Computed values

Crystal; Symmetry; Case; Theory; Result
CaAg2; Imma; +3% biaxial strain in the (010) plane, other dimensions held; HSE06; "density of states within about 0.2 eV of the Fermi level 0.336 states/eV per atom; energy relative to the unstrained cell 16.33 meV/atom; mean in-plane stress, positive in tension 3.329 GPa"
InAl3P4; I-42m; -; TASK; theoretical smallest direct gap 2.632 eV